Zr2HfSiO8 [Cmm2] by PBE (remark: without LO-TO splitting) -> ω_max(Γ) 790 1/cm